First-principles data

Within LAK on r2SCAN geometries, a Zn atom (bonded to 4 O; 3.84 Å from the defect) at an O vacancy holding one H (charge -1; as H on metal; the missing O was bonded to 1 In, 1 Ga and 1 Zn; nearest metals Ga at 1.8 Å, Zn at 2.5 Å, In at 2.6 Å, Zn at 3.0 Å and In at 3.5 Å) in amorphous In-Ga-Zn oxide (In:Ga:Zn = 4:2:3) (remark: such values missed their lab check; a learned potential made the glass; it may ionize in a larger cell; metals trap two of the electrons, and in HSE06 such forms are almost never as stable as charge +1) is found to have a nuclear quadrupole coupling constant C_Q of ⁶⁷Zn of 20.7 MHz.

Within PBEsol on rescaled r2SCAN geometries, (100) cleavage through a layer of substitutional Mn on Cu sites in Cu (#225) (Mn areal density 3.92 nm⁻², i.e. 1 per 4 in-plane primitive cells, uncharged cell, interlayer spacing 1.79 Å at the cut) (remark: the same calculation in r2SCAN missed its lab check) is found to have a change in relaxed work of separation per Mn atom (bulk-to-surface segregation energy, negative if embrittling) of 0.10 eV and a relative change in relaxed work of separation with respect to the pure crystal of 1.7 %.

Co on Al's site in AlSb (F-43m) (charge -1, 3 unpaired electrons, no free-carrier scattering) was studied in PBEsol (partly with r2SCAN force constants) + T-matrix and Boltzmann transport (remark: the same calculation in r2SCAN missed its lab check on dopants that give free carriers; the defect's scattering is probably a little low; leaves out scattering by the defect's spin or reorientation), where its defect concentration for a 10% reduction in lattice thermal conductivity at 300 K equals 4.3e+19 cm^-3 and its defect concentration for a 50% reduction in lattice thermal conductivity at 300 K equals 5.9e+20 cm^-3.

the second intermediate in the aqueous cleavage of the Si-Ge bond of Si(OH)3-GeH3 (a cluster model of SiGe) by HF2⁻ with NH4⁺ (3 further explicit waters, etchant at 1 mol/L, its parts already together, associative path; at this point: with the bond broken and a new group on the center) was studied in B3LYP-D4/C-PCM, where its Si–Ge(leaving group) distance equals 4.254 Å, its Si-F bond length (entering group) equals 1.614 Å and its angle between the newly bound group and the leaving group at the reaction center equals 141 degrees.

Within PBEsol ΔSCF on r2SCAN+rVV10 geometries, a surface Al atom (bonded to 5 O; 1.4 Å below the adsorbate-free surface's top heavy atom) beside the adsorbed product of the step O-H* + WCl5 → O-WCl4* + HCl on hydroxyl-terminated α-Al2O3(0001) at a bridging OH coverage of 15.3 nm⁻² (coverage 0.73 × 10¹⁴ cm⁻²) (remark: its lab check passed, but had no case like this; its calibration, in a metal, may not carry over; the product may have lower forms) is found to have an Al 2p3/2 binding energy (referenced to the vacuum level of the adsorbate-free surface, calibrated to one measured line) of 77.80 eV.

Within PBE0-D3(BJ) on r2SCAN+rVV10 geometries, one Kr atom in amorphous GeSe2 (at one cell's bottleneck, centred 2 Å from the nearest atom of the undisturbed glass, closest contact Kr to Se 3.25 Å) (remark: not checked against measurements; a learned potential made the glass; one of the path's saddles is unconfirmed, so the barrier may be too low) is found to have an energy barrier for permeation from the gas phase to the highest saddle point on the most favourable path through the glass of 0.87 eV and an Ea for diffusion (highest transition state on the easiest route through the glass vs. the most stable site) of 1.07 eV.

Within r2SCAN+rVV10 on r2SCAN geometries, an interstitial Mn in organosilicate glass (SiCOH) with a methyl-to-Si ratio of 1 (charge state +1, EF at midgap, averaged over the lowest-energy site of each cell) (remark: not checked against measurements; the glass is a bond-switching model) is found to have an incorporation energy with respect to bulk Mn of 2.27 eV and a dissolution energy with respect to a free Mn atom of -1.18 eV.

Within HSE06, Si_Al point defect close to the interface of amorphous Al2O3 on amorphous SiO2 (a-Al2O3 side, 1.7 Å from interface 2, site with 4 O nearest neighbors) (remark: one site in one model; includes a wider rearrangement of the stack; not converged with the cell's size; an unsure charge correction; this method missed its lab check) is found to have a +1/-1 CTL referenced to the VBM of amorphous Al2O3 of 4.41 eV, a (+1/-1) charge transition level below the CBM of amorphous Al2O3 of 1.02 eV, a +1/-1 CTL referenced to the VBM of amorphous SiO2 of 4.90 eV and a (+1/-1) charge transition level below the CBM of amorphous SiO2 of 2.57 eV.